Computed values

SnSiO4 in #5 | DFT (PBE) | electron band mass: 0.64 m0
GeSiO4 in P21 | DFT-LDA | electron band mass: 0.58 m0
Ga3Te2Se in #8 | DFT-LDA | electron band mass: 0.19 m0
MoSeTe in #62 | r2SCAN+D3(BJ)-ATM (remark: doubtful) | electron band mass: 0.61 m0